Calculated properties

Crystal; Symmetry; System; Method; Remark; Surface energy γ [J m-2]
alpha-FeSi2 (101) surface; -; -; r2SCAN; -; 1.67
AgSn2Sb3 (111) surface; Cc, #9; -; r²SCAN+rVV10; perhaps lowered by a distortion; 0.58
CoGa4 (11-23) surface; R-3m, #166; non-spin-polarized; r2SCAN; -; 0.98
CdTeO3 (102) surface; Pbca, #61; -; r²SCAN+rVV10; -; 0.55
HfTaAl6 (114) surface; I4mm, #107; -; r2SCAN; -; 1.38
Mg10N (0001) surface; P-3m1, #164; -; r2SCAN; -; 0.34
ordered Hg0.75Zn0.25S (101) surface; I-42m, #121; -; r2SCAN; -; 0.35
Mg13Ag12Al4Ge16; I-43m; (100) surface; PBEsol; -; 0.59